Q: What does r2SCAN give for a Ga atom (bonded to 5 O; 3.81 Å from the defect) at an O vacancy holding one H (charge +1; as H on metal; the missing O was bonded to 2 Ga and 1 Zn; nearest metals Ga at 1.6 Å, Zn at 1.9 Å, Ga at 2.1 Å, Zn at 3.4 Å and Zn at 3.7 Å) in amorphous Ga-Zn oxide (Ga:Zn = 2:1) (remark: not checked against measurements; a learned potential made the glass; without the cell's charged background, about 0.2 eV higher per unit of positive charge; with the core hole its sign may differ)?
A: The initial-state Ga 1s binding-energy shift (relative to its element's mean in the defect-free film) is -0.12 eV and the initial-state Ga 1s binding-energy shift (relative to the same atom without the defect) is -0.28 eV.

Q: What does r2SCAN give for a Ga atom (bonded to 4 O; 3.34 Å from the defect) at an O vacancy (charge +2; the missing O was bonded to 2 Ga and 1 Zn; nearest metals Ga at 2.0 Å, Ga at 2.1 Å, Zn at 2.5 Å, Ga at 3.3 Å and Ga at 3.4 Å) in a-Ga-Zn-O (cation ratio Ga:Zn = 1:1) (remark: not checked against measurements; a learned potential made the glass; without the cell's charged background, about 0.2 eV higher per unit of positive charge; with the core hole its sign may differ)?
A: The initial-state Ga 1s binding-energy shift (relative to its element's mean in the defect-free film) is 0.12 eV and the initial-state Ga 1s binding-energy shift (relative to the same atom without the defect) is 0.12 eV.

Task: estimate the r2SCAN result for a Ga atom (bonded to 5 O; 3.57 Å from the defect) at an O vacancy (charge +2; the missing O was bonded to 1 In and 2 Ga; nearest metals Ga at 2.5 Å, In at 2.7 Å, In at 3.4 Å, Ga at 3.6 Å and Ga at 3.7 Å) in a-In-Ga-O (cation ratio In:Ga = 1:5) (remark: not checked against measurements; a learned potential made the glass; includes a lasting rearrangement of the glass; without the cell's charged background, about 0.2 eV higher per unit of positive charge; with the core hole its sign may differ).
Answer: initial-state Ga 1s binding-energy shift (relative to its element's mean in the defect-free film) -0.11 eV and initial-state Ga 1s binding-energy shift (relative to the same atom without the defect) -0.35 eV

Q: What does r2SCAN give for a Ga atom (bonded to 5 O; to 4 O without the defect; 2.53 Å from the defect) at interstitial H (charge -1; as a hydroxyl; nearest metals Ga at 2.4 Å, Ga at 2.5 Å, Ga at 2.6 Å, Ga at 2.6 Å and In at 2.8 Å) in a-In-Ga-O (cation ratio In:Ga = 1:2) (remark: not checked against measurements; a learned potential made the glass; metals trap two of the electrons, and in HSE06 such forms are almost never as stable as charge +1; includes a lasting rearrangement of the glass; without the cell's charged background, about 0.2 eV higher per unit of positive charge; with the core hole its sign may differ)?
A: The initial-state Ga 1s binding-energy shift (relative to its element's mean in the defect-free film) is -0.44 eV and the initial-state Ga 1s binding-energy shift (relative to the same atom without the defect) is -0.17 eV.

Task: estimate the r2SCAN result for a Ga atom (bonded to 4 O; to 5 O without the defect; 3.79 Å from the defect) at an O vacancy holding one H (charge -1; as H on metal; the missing O was bonded to 1 In, 1 Ga and 2 Zn; nearest metals Zn at 1.8 Å, Zn at 1.9 Å, Ga at 2.1 Å, In at 2.4 Å and In at 3.4 Å) in a-In–Ga–Zn–O with cation ratio In:Ga:Zn = 2:3:1 (remark: not checked against measurements; a learned potential made the glass; metals trap two of the electrons, and in HSE06 such forms are almost never as stable as charge +1; without the cell's charged background, about 0.2 eV higher per unit of positive charge; with the core hole its sign may differ).
Answer: initial-state Ga 1s binding-energy shift (relative to its element's mean in the defect-free film) -0.10 eV and initial-state Ga 1s binding-energy shift (relative to the same atom without the defect) -0.13 eV

Q: What does r2SCAN give for a Ga atom (bonded to 5 O; 3.93 Å from the defect) at an O vacancy holding two H (charge 0; as two H on metals; the missing O was bonded to 4 In; nearest metals In at 2.2 Å, In at 2.3 Å, In at 2.4 Å, In at 2.8 Å and Zn at 3.0 Å) in amorphous In-Ga-Zn oxide (In:Ga:Zn = 2:1:3) (remark: not checked against measurements; a learned potential made the glass; with the core hole its sign may differ)?
A: The initial-state Ga 1s binding-energy shift (relative to its element's mean in the defect-free film) is -0.24 eV and the initial-state Ga 1s binding-energy shift (relative to the same atom without the defect) is -0.04 eV.

Task: estimate the r2SCAN result for a Ga atom (neighbours O at 1.83, 1.88, 1.89 and 1.89 Å; nearest metal Ga at 3.10 Å; 1.94 Å from the defect) at an O vacancy (charge +2; the missing O was bonded to 2 In and 1 Ga; nearest metals Ga at 1.9 Å, In at 2.5 Å, In at 2.8 Å, In at 3.2 Å and In at 3.6 Å) in amorphous In-Ga oxide (In:Ga = 2:1) (remark: not checked against measurements; a learned potential made the glass; includes a lasting rearrangement of the glass; without the cell's charged background, about 0.2 eV higher per unit of positive charge; with the core hole its sign may differ).
Answer: initial-state Ga 1s binding-energy shift (relative to its element's mean in the defect-free film) 0.16 eV and initial-state Ga 1s binding-energy shift (relative to the same atom without the defect) 0.52 eV

Q: What does r2SCAN give for a Ga atom (bonded to 4 O; 3.85 Å from the defect) at interstitial H (charge -1; as a hydroxyl; nearest metals In at 2.5 Å, Zn at 2.6 Å, In at 2.7 Å, In at 2.7 Å and Zn at 2.8 Å) in a-In–Ga–Zn–O with cation ratio In:Ga:Zn = 1:2:1 (remark: not checked against measurements; a learned potential made the glass; it may ionize in a larger cell; metals trap two of the electrons, and in HSE06 such forms are almost never as stable as charge +1; includes a lasting rearrangement of the glass; without the cell's charged background, about 0.2 eV higher per unit of positive charge; with the core hole its sign may differ)?
A: The initial-state Ga 1s binding-energy shift (relative to its element's mean in the defect-free film) is -0.02 eV and the initial-state Ga 1s binding-energy shift (relative to the same atom without the defect) is 0.04 eV.

Task: estimate the r2SCAN result for a Ga atom (bonded to 5 O; 3.78 Å from the defect) at an O vacancy holding one H (charge +1; as H on metal; the missing O was bonded to 3 Ga; nearest metals Ga at 1.9 Å, Ga at 1.9 Å, Ga at 2.2 Å, Ga at 3.2 Å and Ga at 3.4 Å) in amorphous Ga2O3 (remark: not checked against measurements; a learned potential made the glass; without the cell's charged background, about 0.2 eV higher per unit of positive charge; with the core hole its sign may differ).
Answer: initial-state Ga 1s binding-energy shift (relative to its element's mean in the defect-free film) 0.37 eV and initial-state Ga 1s binding-energy shift (relative to the same atom without the defect) 0.39 eV

Task: estimate the r2SCAN result for a Ga atom (bonded to 4 O; 2.50 Å from the defect) at interstitial H (charge +1; as a hydroxyl; nearest metals Ga at 2.3 Å, Ga at 2.3 Å, Ga at 2.5 Å, Ga at 3.3 Å and Ga at 3.3 Å) in a-Ga-Zn-O (cation ratio Ga:Zn = 5:1) (remark: not checked against measurements; a learned potential made the glass; without the cell's charged background, about 0.2 eV higher per unit of positive charge; with the core hole its sign may differ).
Answer: initial-state Ga 1s binding-energy shift (relative to its element's mean in the defect-free film) -0.08 eV and initial-state Ga 1s binding-energy shift (relative to the same atom without the defect) 0.07 eV

Task: estimate the r2SCAN result for a Ga atom (bonded to 4 O; 3.10 Å from the defect) at interstitial H (charge +1; as a hydroxyl; nearest metals Ga at 2.3 Å, In at 2.6 Å, In at 2.8 Å, Ga at 3.1 Å and In at 3.2 Å) in a-In–Ga–Zn–O with cation ratio In:Ga:Zn = 2:1:1 (remark: not checked against measurements; a learned potential made the glass; includes a lasting rearrangement of the glass; without the cell's charged background, about 0.2 eV higher per unit of positive charge; with the core hole its sign may differ).
Answer: initial-state Ga 1s binding-energy shift (relative to its element's mean in the defect-free film) 0.13 eV and initial-state Ga 1s binding-energy shift (relative to the same atom without the defect) -0.18 eV

Q: What does r2SCAN give for a Ga atom (bonded to 4 O; 3.83 Å from the defect) at an O vacancy with one H 2.9 Å away (charge -1; as H on metal; the missing O was bonded to 3 In; the metals nearest to the vacant site are In at 1.9 Å, In at 1.9 Å, In at 2.0 Å, Zn at 2.9 Å and Ga at 3.5 Å) in amorphous InGaZnO4 quenched at 3 K/ps (remark: not checked against measurements; a learned potential made the glass; metals trap two of the electrons, and in HSE06 such forms are almost never as stable as charge +1; includes a lasting rearrangement of the glass; without the cell's charged background, about 0.2 eV higher per unit of positive charge; with the core hole its sign may differ)?
A: The initial-state Ga 1s binding-energy shift (relative to its element's mean in the defect-free film) is -0.17 eV and the initial-state Ga 1s binding-energy shift (relative to the same atom without the defect) is 0.02 eV.